{"compound": "Ti-Co-Al compound Ti2Co3Al", "space_group": "Cmmm, orthorhombic", "method": "DFT-r2SCAN", "average volume per atom [A^3/atom]": 12.7}
{"compound": "Ta3CuZn2", "space_group": "P4/mmm", "method": "AM05", "N(E) within ~0.2 eV of E_F [states/eV per atom]": 0.549}
{"compound": "CsCl-type CdSr", "method": "DFT-PBEsol", "remark": "without LO-TO splitting", "highest phonon wavenumber at q = 0 (without LO–TO splitting) [cm⁻¹]": 107}
{"compound": "potassium barium bismuth antimonide (K2Ba2BiSb)", "space_group": "P-4m2, tetragonal", "system": "superlattice period 2 + 2", "method": "DFT-r2SCAN", "average electronic part of the relative permittivity": 5.788, "directionally averaged long-wavelength refractive index": 2.406}